Calculated properties

N(CH₃)₃ adspecies on the Al termination of NiAl(100) | rev-vdW-DF2 (remark: this method missed its lab check on binding energies) | adsorption free energy in the harmonic approximation at 200 °C and 10 Pa: 0.12 eV | adsorption free energy in the harmonic approximation at 300 °C and 10 Pa: 0.37 eV | adsorption free energy in the harmonic approximation at 400 °C and 10 Pa: 0.62 eV
4H-SiC [P63mc], vacancy of Si next to interstitial F, 4H polytype, charge -3, on the Si site with 4 C at 1.88 to 1.89 Å | r2SCAN meta-GGA (remark: such values missed their lab check) | initial-state C 1s core-level shift ΔEB with respect to the perfect crystal for the atom at 3.1 Å from the defect centre: -1.10 eV | initial-state ΔEB(Si 2p) w.r.t. perfect crystal (avg. of 2 atoms at r = 3.1 Å from defect center, lower-valued of 2 site types at this r): -1.48 eV | Si 2p BE(defective) − BE(pristine), initial state only, single atom, higher-valued of 2 kinds of site at 3.1 Å from the defect centre: -1.43 eV | initial-state ΔEB(Si 2p) w.r.t. perfect crystal (avg. of 2 atoms at r = 3.2 Å from defect center, lower-valued of 2 site types at this r): -1.60 eV | Si 2p BE(defective) − BE(pristine), initial state only, single atom, higher-valued of 2 kinds of site at 3.2 Å from the defect centre: -1.50 eV | initial-state C 1s core-level shift ΔEB with respect to the perfect crystal for the atom at 3.2 Å from the defect centre: -0.88 eV
*H₂O → *OH + *H on Mo(110) predosed with chlorine to 8.9 atoms nm⁻², periodic surface cell of 1.12 square nanometres | rev-vdW-DF2 (remark: this method missed its lab check on clean surfaces' barriers; the barrier may be too high, as the path starts above the reactants' lowest state; the layer rearranges into a higher form than its reference, and a lower one may exist) | activation barrier relative to the adsorbed reactant: 1.01 eV | TS energy vs. gas-phase reactant: 0.85 eV
germanium (Ge), In_Ge–Fᵢ, ground-state structure at each charge state q | r2SCAN meta-GGA (remark: the pair may not be bound) | Ω_rel for q = -2 with EF at the valence-band maximum: 19.5 Å^3 | V_rel (q = -2, EF = CBM): 4.5 Å^3 | linear strain dependence of the formation energy under in-plane biaxial tension on (001), defect charge -2, Fermi level pinned at the valence band edge: -113 meV/% | minimum ∂E_form/∂ε over orientations, uniaxial tension along [110] with lateral relaxation, charge state -2, Fermi level at Ev: -62 meV/% | maximum strain derivative of the defect formation energy over orientations, uniaxial tension along [110], charge state -2, Fermi level at the VBM: -49 meV/%
*ZnCl₂ → *ZnCl + *Cl on Ru(0001) predosed with zinc to 15.7 atoms nm⁻², periodic surface cell of 1.02 square nanometres | harmonic transition-state theory on r2SCAN+rVV10//rev-vdW-DF2 (remark: the same calculation in rev-vdW-DF2 missed its lab check on clean surfaces' barriers) | log10(kf/s⁻¹) at 200 °C: 12.0 | log10(kf/s⁻¹) at 300 °C: 12.1 | log10(kf/s⁻¹) at 400 °C: 12.1 | log10(k_rev/s⁻¹) at 300 °C, per site at unit coverages: 10.2 | log10 of the fraction of gas-phase collisions with the surface that lead to reaction at 300 °C: 0.0
α-quartz SiO₂(101̄0) with 7.6 vicinal SiOH/nm², band of the O-H stretch of OH bonded to Si (one mode per cell) at the reacting site after the step O-H* + HfCl4 → O-HfCl3* + HCl, slab model with a cell area of 1.3 nm² | GGA-PBEsol (remark: not checked against measurements; the product may have lower forms; rough, from few k-points) | infrared intensity per cell, sum of the two in-plane polarizations: 23 km/mol
reaction Ni(CH2CHCH2)(Cp)* → Ni(Cp)* + CH2CHCH2* on Si-terminated NiSi2(111) precovered with 5.2 I per nm², periodic surface cell of 1.15 square nanometres | rev-vdW-DF2 (remark: this method missed its lab check on clean surfaces' barriers; it binds differently on the clean surface) | transition-state destabilization relative to the clean surface, both energies referenced to the gas (positive = less stable): 1.08 eV
gas-phase dissociative electron attachment e⁻ + CrCpF → CrCp + F⁻ | r2SCAN-D4//ωB97X-D3(BJ) (remark: not checked against measurements) | thermodynamic threshold (T = 0 K): 2.44 eV
interstitial Si near the interface of HfO2/SiO2 on Si(001), 2.6 Å into the amorphous SiO2 from interface 1, the upper (001) face of Si against SiO2, bonded to 2 O at charge +2, bonded to 1 O + 2 Si at charge -2 | HSE06 hybrid DFT (remark: one site in one model; one charge is only metastable; includes a wider rearrangement of the stack; the defect moves or rebonds away from this site; this method missed its lab check) | Fermi energy relative to the Si VBM at which charge states 0 and -1 are equally stable: 1.28 eV | (0/-1) charge transition level below the CBM of Si: -0.15 eV | trap energy ET − EV for the 0/-1 transition, with respect to the a-SiO₂ valence band: 5.05 eV | E_CBM(a-SiO₂) − ε(0/-1): 2.42 eV | trap energy ET − EV for the 0/-1 transition, with respect to the a-HfO₂ valence band: 4.48 eV | E_CBM(a-HfO₂) − ε(0/-1): 1.08 eV
bilayer of H-MoSTe (Te-Mo-S from the bottom) on H-MoSTe (S-Mo-Te from the bottom) sliding from AbA BcB to AbA CaC stacking, site letters run upward through the stack, cations lowercase and anions uppercase | DFT-LDA (remark: not checked against measurements) | C11 (2D, monolayer): 120.5 N/m | C12 (2D, monolayer): 24.9 N/m
wurtzite GaN [P63mc], B on Ga's site next to Zn on Ga's site, charge -1, atom: B with 4 N at 1.59 to 1.70 Å, part of the defect | r2SCAN meta-GGA | QTAIM atomic charge of B in the ground state: 2.17 e
amorphous Ga-Zn oxide (Ga:Zn = 5:1), Zn atom (neighbours O at 1.93, 1.95 and 1.97 Å; H at 1.64 Å; nearest metal Ga at 2.92 Å; 1.64 Å from the defect) at an O vacancy with one H 2.2 Å away (charge -1; as H on metal; the missing O was bonded to 2 Ga and 1 Zn; the metals nearest to the vacant site are Ga at 1.4 Å, Ga at 1.6 Å, Zn at 2.4 Å, Ga at 2.7 Å and Zn at 3.1 Å) | r2SCAN meta-GGA (remark: such values missed their lab check; a learned potential made the glass; metals trap two of the electrons) | nuclear quadrupole coupling constant C_Q of ⁶⁷Zn: -13.6 MHz | asymmetry parameter η of the electric field gradient tensor: 0.53
In_Ru substitutional defect in amorphous Ru₄₆W₂₈N₂₆, site-averaged | r2SCAN meta-GGA (remark: not checked against measurements; a learned potential made the glass; the glass settled further at some sites; only 2 sites gave a value) | ΔE_sub, reference: bulk In, bulk Ru: 0.37 eV
InGaZnO₄ glass, reaction Ga-O + CH3OH → Ga-OCH3 + H-O of one molecule with one Ga-O bond, for cleavage of an individual 1.91 Å Ga–O bond chosen for a low-lying transition state, target Ga bearing 5 O, departing O shared by 2 Ga and 1 In at 104° and 105° to that bond | r2SCAN+rVV10 (remark: barely checked against measurements; a learned potential made the glass; other bonds change too; probably about 0.2 eV too low, to judge by coupled cluster on molecules; the search is unsure in glasses with a metal) | transition state energy ETS (referenced to the free gas and pristine glass): 0.56 eV
hydroxylated rutile SnO2(110), with 4.7 terminal OH and 4.7 bridging OH per nm², F atom (in F5W; bonded to W) of the adsorbed product of the step O-H* + WF6 → O-WF5* + HF, coverage 0.78 per nm² | r2SCAN+rVV10 (remark: the product may have lower forms) | F-W bond distance: 1.87 Å | height h above the top non-H atom of the adsorbate-free slab: 3.6 Å
amorphous In-Zn oxide (In:Zn = 1:5), O atom (bonded to 3 In and 1 Zn at 1.94 to 2.55 Å), defect-free, quenched sample 3 | HSE06 on r2SCAN geometries (remark: such values missed their lab check; a learned potential made the glass) | nuclear quadrupole coupling constant C_Q of ¹⁷O: 3.32 MHz
amorphous Al₂O₃ surface with 7.2 fluorine atoms per square nanometer, etch step HBr(g) → Br (on 1 Al) + H (on 1 O), with the surface's O-Al and O-Al parted (HBr splitting its H-Br bond, starting over Al and O), lateral cell size: 1.11 nm² | r2SCAN+rVV10 (remark: a surface atom is also pulled from its site; one patch of a glass that a learned potential made; the surface is metastable, as it has a lower form) | zero-point vibrational energy (ZPVE) contribution to the reaction energy from isolated reactants to product: 0.14 eV
aqueous-phase H₃PO₄ attack that cleaves the Hf–O bond of the Hf-silicate model cluster HfF₃-OSi(OH)₃, microsolvated by 3 extra waters, 1 mol/L etchant, metal binds the entering ligand first | ωB97M-V/SMD//B3LYP-D4 (remark: this method missed its lab check; includes the metal's uptake of water; the metal may hold too few waters; forms with a further bridge, which can be much lower, were left out) | electronic energy of the fourth saddle point (Hf–O dissociation step) relative to the separated-reactant asymptote: -151.0 kJ mol⁻¹
indium gallium oxide (amorphous, 3 In per 1 Ga), 11 O atoms (those within 4 Å of the defect) at interstitial H (charge -1; as H on metal; nearest metals In at 1.8 Å, In at 2.3 Å, Ga at 2.4 Å, Ga at 2.6 Å and Ga at 2.9 Å) | r2SCAN meta-GGA (remark: not checked against measurements; a learned potential made the glass; it may ionize in a larger cell; usually not the lowest form at this charge; without the cell's charged background, about 0.2 eV higher per unit of positive charge) | mean initial-state ΔEB(O 1s) relative to the same atoms with no defect: -0.13 eV
thermal ALD of Cu on Cu(111) from Cu(hfac)(cod), then CH3CH2I, then H2, doses: 10 Pa for 2 s then 100 Pa for 10 s then 100 Pa for 10 s, with 5 s purges, cod: 1,5-cyclooctadiene, hfac: hexafluoroacetylacetonate | a mean-field microkinetic model on RPBE//rev-vdW-DF2 (worse than guessing on published processes) (remark: this model missed its lab check; the precursor already loosens a ligand as it lands; the model has no sink for the precursor's carbon, so any that stays limits growth; etching; that may be false, as this functional puts deposition too far uphill; etching may be this functional's error) | net Cu growth per cycle at 400 °C: -1.3 atoms/nm²
aqueous conversion of [Ru(C2H7NO)(OH)(H2O)4]⁺ (octahedral, singlet, ligand bound by 1 amine N, protonated at alcohol O) to [Ru(C2H6NO)(H2O)4]⁺ (octahedral, singlet, ligand bound by 1 alcohol O and 1 amine N), balanced by liquid water; ligand, in any protonation state: ethanolamine | PBE0-D3(BJ)/SMD//B3LYP-D4 with no outer waters (remark: not checked against measurements) | standard Gibbs energy change (ΔG°, 25 °C): -6.5 kJ mol⁻¹
Sr/Zr co-doped BaTiO₃ perovskite (1 Sr replacing Ba and 1 Zr replacing Ti per 8 f.u.), stress-free crystal modeled by one SQS with R3m symmetry, pseudocubic lattice constants a ≤ b ≤ c | PBEsol on r2SCAN+rVV10 geometries (remark: not checked against measurements) | average Born effective charge of Ba along the a axis: 2.79 e | bb component of the Born effective charge tensor averaged over Ba sites: 2.79 e | site-averaged BEC of Ba along c: 2.79 e | average Born effective charge of Sr along the a axis: 2.59 e | bb component of the Born effective charge tensor averaged over Sr sites: 2.59 e | site-averaged BEC of Sr along c: 2.59 e
Sn in place of one Mo atom 0.1 Å below the Mo/Si-terminated tetragonal MoSi2(110) surface, Sn relaxes off the site | RPBE on rescaled rev-vdW-DF2 geometries (remark: the same calculation in rev-vdW-DF2 missed its lab check on pure metals) | impurity formation energy E_form for Sn in place of Mo, relative to the elemental solids α-Sn and Mo: 1.45 eV | seg. energy (ref. like site at depth 4.6 Å, negative favors this site): -4.17 eV
rutile titanium dioxide, Ta_Ti, charge 0, spin 1/2, about C2v symmetry, nucleus: Ti with 6 O at 1.93 to 2.00 Å, 3.56 Å from the atom with the most spin, mean of 2 alike | r2SCAN on HSE06 geometries (remark: hardly checked against measurements for such a metal; the defect's images may have set the spin's place; the orbital term is left out, and may be large; in a test radical the isotropic part was over 25% off the all-electron value) | ⁴⁷Ti anisotropic hyperfine coupling b (A∥ = a + 2b): -0.39 MHz
third intermediate along the aqueous OH⁻ etching pathway of silicon nitride, modeled as Si-N bond cleavage in the SiF₃-NHSiH₃ cluster, 4 further explicit waters, etchant at 1 mol/L, associative path; at this point: adduct | B3LYP-D4/C-PCM | d(Si–N) for the bond to the leaving group: 2.089 Å | d(Si–O) of the new bond: 1.586 Å | ∠(new ligand–central atom–leaving group): 91 degrees
Al on the W site at the (103)[010] symmetric tilt grain boundary in C11b WSi₂, A = 1.00 nm² per solute | r2SCAN meta-GGA (remark: not checked against measurements) | energy change on moving the solute from a substitutional site in bulk WSi₂ to the most stable segregation site: -0.84 eV
orthorhombic titanium disilicide (TiSi₂) [Cmcm], niobium diffusion by exchange with a vacancy, replacing titanium, paired with a titanium vacancy, with a < c < b | PBEsol on r2SCAN geometries (remark: the same calculation in r2SCAN missed its lab check; an upper bound) | extrinsic diffusion activation energy (fixed vacancy concentration): 5.55 eV
ferroelectric orthorhombic hafnium oxide, F_O–Zr_Hf, charge 0, spin 1/2, on the O site with 3 Hf at a mean 2.10 Å, about C1 symmetry, nucleus: Zr with 6 O at 2.10 to 2.38 Å and 1 F at 2.21 Å, part of the defect and with the most spin | HSE06 hybrid DFT (remark: hardly checked against measurements for such a metal; the electron may be partly the host's own; the orbital term is left out, and may be large; the isotropic part lacks core polarization) | anisotropic component (A∥ − A_iso)/2 of the ⁹¹Zr hyperfine tensor: -14.7 MHz
the intermediate in the aqueous cleavage of the Si-C bond of Si(OSiH3)(OH)2-CH3 (a cluster model of a low-k organosilicate) by OH⁻ with N(CH3)4⁺, 3 further explicit waters, etchant at 1 mol/L, its parts already together, associative path; at this point: adduct | ωB97M-V/SMD//B3LYP-D4 | Wiberg bond index (WBI) for the Si-C bond to the departing group: 0.76 | central Si atomic charge (IAO): 1.76 e | intrinsic atomic orbital (IAO) charge of the departing carbon: -0.92 e
zinc-blende aluminum phosphide [F4̄3m], Se_P, growth conditions chosen to minimise the dopant's formation energy, chemical potentials of -1.68 eV (Se) and -1.49 eV (P) referenced to the elements | r2SCAN with HSE06 band edges (remark: not checked against measurements) | defect formation energy ΔHD,q (q = +1, EF = EV): -1.40 eV | formation energy with the Fermi level at midgap: -0.26 eV
tetragonal SrTiO3 [I4/mcm], Tc on Ti's site, charge +1, spin 1, about C1 symmetry | r2SCAN on HSE06 geometries (remark: some of the distortion may be the host's own) | total net spin on oxygen atoms: 0.49 electrons | total net spin on strontium atoms: 0.01 electrons | total net spin on technetium atoms: 1.38 electrons | total net spin on titanium atoms: 0.12 electrons
a shorted capacitor of wurtzite Zn0.67Mg0.33O (0001) between Cu(111) electrodes, 8 cation planes thick, ordered alloy with zigzag chains of the rarer cation, fcc Cu strained to fit the film, abrupt single-domain model, planes counted from the interface that the polarization points away from | r2SCAN+rVV10 (remark: not checked against measurements) | g(EF) for cation layer 7: 0.0093 per eV per cation | g(EF) for cation layer 8: 0.065 per eV per cation